Simulation summary

- CdAlAsSe [R3m], (10-11) surface, ending in Se over Al and, on the other side, ending in Cd over As: r2SCAN+rVV10 mean specific surface energy 0.91 J m-2, tensile surface stress averaged over both faces and all in-plane directions 0.5 N/m
- (011̄8)-oriented CdZnTeSe surface [R3m, No. 160], outermost layer half a plane of CdSe, subsurface ZnTe: r2SCAN+rVV10 mean specific surface energy 0.52 J m-2, filled surface-state level above E_v 0.55 eV, tensile surface stress averaged over both faces and all in-plane directions 0.2 N/m
- (001)-oriented AgCuInGaTe₄ surface [I4̄, No. 82], outermost layer half a plane of Te, subsurface CuIn and, on the other side, outermost layer half a plane of Te, subsurface AgGa: r2SCAN+rVV10 mean specific surface energy 0.63 J m-2, tensile surface stress averaged over both faces and all in-plane directions 0.7 N/m
- Y-Fe-Ni compound YFeNi₄ [Cmmm, No. 65], (110) face, outermost layer Ni, subsurface FeNi and, on the other side, outermost layer YNi, subsurface Ni: DFT (r2SCAN) mean specific surface energy 2.01 J m-2, tensile surface stress averaged over both faces and all in-plane directions 1.5 N/m
- Fe-Co-Al compound FeCoAl [P3m1, No. 156], (101̄0) face, outermost layer CoAl, subsurface FeCo and, on the other side, outermost layer FeAl, subsurface FeCo: DFT (r2SCAN) mean specific surface energy 2.40 J m-2, tensile surface stress averaged over both faces and all in-plane directions 2.4 N/m
- (101̄1)-oriented hexagonal silver nickelate surface [P6₃/mmc, No. 194], outermost layer Ag (out of AgO), subsurface O (out of AgO) and Ni and, on the other side, outermost layer O, subsurface Ag (out of AgO), Ni, O (out of AgO) and O: DFT (r2SCAN) mean specific surface energy 1.00 J m-2, tensile surface stress averaged over both faces and all in-plane directions 2.4 N/m
- W3Mo [P4/mmm], (110) surface, ending in WMo over 2 W and, on the other side, ending in 2 W over WMo: DFT (r2SCAN) mean specific surface energy 4.17 J m-2, tensile surface stress averaged over both faces and all in-plane directions 3.0 N/m
- Au-In compound AuIn₂ [P2₁/m, No. 11], (001) face, outermost layer In, subsurface Au: DFT (r2SCAN) mean specific surface energy 0.55 J m-2, tensile surface stress averaged over both faces and all in-plane directions 0.7 N/m
- monoclinic BaIrO3 [C2/m], (20-1) surface, ending in Ba (out of BaO) over O, 2 O, BaO2 (out of BaO3) and Ir and, on the other side, ending in O (out of BaO3) over Ba, O (out of BaO) and IrO2: DFT (r2SCAN) mean specific surface energy 1.06 J m-2, tensile surface stress averaged over both faces and all in-plane directions -0.5 N/m
- V9O17 [P-1], (1-11) surface, ending in O (out of VO3) over V (out of V2O), O, half a plane of O, O, VO (out of VO3) and V and, on the other side, ending in 2 O (out of VO3) over half a plane of O, VO (out of V2O), V, V2O, O, 2 O, O, VO2 (out of VO3) and V: DFT (r2SCAN) mean specific surface energy 1.18 J m-2, tensile surface stress averaged over both faces and all in-plane directions 0.4 N/m
- titanium vanadium oxide (TiV₃O₉) [C2/c, No. 15], (110) face, outermost layer O, subsurface O, O and V and, on the other side, outermost layer V, subsurface O: DFT (r2SCAN) mean specific surface energy 0.61 J m-2, tensile surface stress averaged over both faces and all in-plane directions 0.2 N/m
- vlodavetsite (Ca₂Al(SO₄)₂ClF₂·4H₂O), (001) face, outermost layer 4 O, subsurface Ca and, on the other side, outermost layer F, subsurface 4 H: DFT (r2SCAN) mean specific surface energy 0.36 J m-2, filled surface-state level above E_v 0.16 eV, tensile surface stress averaged over both faces and all in-plane directions 0.3 N/m
- Rh-Pt compound RhPt₄ [I4/m, No. 87], (110) face, outermost layer Rh, subsurface Pt and, on the other side, outermost layer Pt, subsurface Pt, Pt and Pt: DFT (r2SCAN) mean specific surface energy 2.25 J m-2, tensile surface stress averaged over both faces and all in-plane directions 2.9 N/m
- Ba-Pt compound BaPt [P6₃/mmc, No. 194], (101̄1) face, outermost layer Ba, subsurface Pt and, on the other side, outermost layer Pt, subsurface Ba: DFT (r2SCAN) mean specific surface energy 0.77 J m-2, tensile surface stress averaged over both faces and all in-plane directions 0.1 N/m
- Fe2MnSi [Fm-3m], (111) surface, ending in Mn over Fe and, on the other side, ending in Fe over Si: DFT (r2SCAN) mean specific surface energy 2.40 J m-2, tensile surface stress averaged over both faces and all in-plane directions -0.4 N/m
- In3GaSb4 [P-43m], (110) surface, ending in Sb over 2 In and, on the other side, ending in InGaSb2 over Sb: r2SCAN+rVV10 mean specific surface energy 0.57 J m-2, tensile surface stress averaged over both faces and all in-plane directions 0.5 N/m